Calculations on isolated Al_ad on Mo(110) (biaxial tension, ε = 1.5%) with DFT (PBEsol) (remark: not checked against measurements) yield a hopping diffusion barrier in the easiest direction of 0.467 eV.

Calculations on an antimony adatom on rhodium (110) with r2SCAN+rVV10 (remark: this method missed its lab check on barriers; the slab's magnetism may be an artefact) yield a hopping diffusion barrier in the easiest direction of 0.548 eV, a hopping diffusion barrier in the second easiest direction of 1.439 eV and a barrier for exchange with a surface atom of 1.074 eV.

Calculations on a zinc adatom on palladium (100) with r2SCAN+rVV10 (remark: this method missed its lab check on barriers; the slab's magnetism may be an artefact) yield a hopping diffusion barrier in the easiest direction of 0.774 eV and a barrier for exchange with a surface atom of 0.911 eV.

Calculations on a single W adatom on Cu(111) with W in a quarter of its top layer with DFT (PBEsol) (remark: not checked against measurements; the adatom is metastable, as it's lower once it enters or rearranges the surface; it may sink or react before it hops; the adatom is partly embedded, or the surface buckles under it; the added element's arrangement is assumed) yield a hopping diffusion barrier in the easiest direction of 0.466 eV and a barrier for exchange with a surface atom of 0.793 eV.